Formula & Symmetry & System & Theory & Remark & Result & experiment \\
\hline
orthorhombic EuSmCuS3 & Pnma & - & PBE+U & - & E_f -1.92 eV per atom & - \\
NiAsSe & Immm & - & vdW-DF-C09 & - & E_f -0.03 eV per atom & - \\
orthorhombic SrCa3Zn2As4 & Amm2 & - & GGA-PBEsol & doubtful: the gap is so narrow that the bands may be inverted & CBM effective mass 0.62 m0 & - \\
orthorhombic SnCSi2O8 & Imm2 & - & r2SCAN meta-GGA & - & mean atomic volume 9.9 Å^3/atom & - \\
tetragonal Ca3Zr3Sn2C2 & P-4m2 & +0.5% biaxial strain in the (100) plane & GGA-PBEsol & - & density of electronic states g(E) within roughly 0.2 eV on either side of the Fermi level 0.509 states/eV per atom; energy relative to the unstrained structure 0.631 meV per atom; mean biaxial stress (tension positive) 1.037 GPa & - \\
CsCl-type LiAg & - & - & PBE+D3(BJ) & - & elastic constant C44 37.77 GPa; ν_H 0.353 & - \\
trigonal WMoAl10 & P312 & -1.5% uniaxial strain along [11-20] & r2SCAN meta-GGA & - & density of electronic states g(E) within roughly 0.4 eV on either side of the Fermi level 0.171 states/eV per atom & - \\
hexagonal LiCuS & P63/mmc & +2% biaxial strain in the (0001) plane & r2SCAN meta-GGA & - & hole conductivity effective mass (directional harmonic mean) 0.360 m0; energy relative to the unstrained structure 8.340 meV per atom; mean biaxial stress (tension positive) 4.339 GPa & - \\
rhombohedral Cd2SeTe & R3m & on the lattice of Hg2SeTe & GGA-PBEsol & - & Voigt–Reuss–Hill shear modulus 14.89 GPa; polycrystalline Young's modulus (Hill) 39.93 GPa; elastic constant C11 65.76 GPa; elastic constant C12 31.37 GPa; elastic constant C13 28.08 GPa; elastic constant C33 70.12 GPa & - \\
orthorhombic PtPd & Imma & - & WC & doubtful: it includes the strain energy of another functional's geometry & energy relative to the R-3m ordering 5.259 meV per atom & - \\
ilmenite-type manganese metastannate & - & -2.25% biaxial strain in the (0001) plane & HSE06 hybrid DFT & - & calculated E_g^dir 2.564 eV; maximum local spin moment 4.564 μ_B & - \\
wurtzite AlAs & P63mc & - & GGA-PBEsol & - & elastic constant C33 146.5 GPa; elastic constant C44 30.79 GPa; ν_H 0.277; Vickers hardness H_V from an empirical formula 5.715 GPa; polycrystalline P-wave velocity 5.772 km s⁻¹; polycrystalline transverse sound velocity 3.205 km s⁻¹ & AlAs (F-43m): Poisson's ratio = 0.27, longitudinal speed of sound = 5.7 km/s (approximate, derived from GaAs/AlAs superlattice line frequencies with elastic model, along growth axis, Raman folded acoustic phonons); AlAs (sphalerite, F-43m): microindentation hardness = 500 kgf/mm² (50 g load) \\
trigonal GaAlCO & P3m1 & +3.6% uniaxial strain along [0001], other dimensions held & LAK & - & calculated band gap 0.00 eV & - \\
WNbTe4 & - & free-standing 2D crystal, +4% biaxial strain in its plane & GGA-PBEsol & - & average nearest-neighbor distance ⟨d_NN⟩ 2.746 angstrom; thickness between the outermost atoms 3.682 angstrom; shortest bond length from Te to its first coordination sphere 2.724 angstrom; first-shell Te bond distance (max.) 2.826 angstrom & - \\
trigonal HgSiNP & P3m1 & +1.5% uniaxial strain along [11-20] & HSE06+D3(BJ) & - & calculated E_g^dir 0.890 eV & - \\
hexagonal Ru2Ni & P63/mmc & - & GGA-PBE & doubtful: it includes the strain energy of another functional's geometry & E_f 0.10 eV per atom & - \\
cubic AuIn5Se8 & F-43m & - & GGA-PBEsol & - & mean atomic volume 25.9 Å^3/atom & - \\
ReO3-type tungsten(VI) oxide & - & -3% uniaxial strain along [110], other dimensions held & vdW-DF-C09 & - & lowest optical phonon frequency at Γ (imaginary shown as negative) -287.2 cm-1 & - \\
monoclinic Zr3Ti2N5 & C2/m & +4.5% shear strain between [001] and [010] & r2SCAN meta-GGA & - & average nearest-neighbor distance ⟨d_NN⟩ 2.154 angstrom; shortest bond length from N to its first coordination sphere 2.112 angstrom; first-shell N bond distance (max.) 2.354 angstrom & - \\
monoclinic In3As2Sb & Cm & - & r2SCAN meta-GGA & - & unit-cell parameter a 22.99 angstrom; lattice parameter b 4.429 angstrom; unit-cell parameter c 7.669 angstrom; mass density 5.559 g/cc; average nearest-neighbor distance ⟨d_NN⟩ 2.675 angstrom; angle β between the conventional lattice vectors a and c 109.5 ° & - \\
rock-salt YSb & Fm-3m & - & CHGNet 0.3.0 (machine-learned potential) & - & Voigt–Reuss–Hill shear modulus 10.94 GPa; polycrystalline Young's modulus (Hill) 30.70 GPa; elastic constant C11 82.11 GPa; elastic constant C12 38.25 GPa; elastic constant C44 6.59 GPa; ν_H 0.403 & - \\
cubic aluminum nitride (AlN) & Fm-3m & - & r2SCAN meta-GGA & doubtful & energy difference ΔE with respect to the zincblende phase 161.8 meV per atom & - \\
K2MgCrF6 & I4/mmm & at 5 GPa & GGA-PBE & - & unit-cell parameter a 5.583 angstrom; unit-cell parameter c 8.547 angstrom; mass density 3.347 g/cc; average nearest-neighbor distance ⟨d_NN⟩ 2.131 angstrom & - \\
cubic TaGe & F-43m & - & r2SCAN meta-GGA & - & density of electronic states g(E) within roughly 0.2 eV on either side of the Fermi level 0.685 states/eV per atom; mean carrier speed at the Fermi energy 4.365 10⁵ m/s; elastic constant C11 111.1 GPa; elastic constant C12 89.84 GPa; elastic constant C44 -8.60 GPa & - \\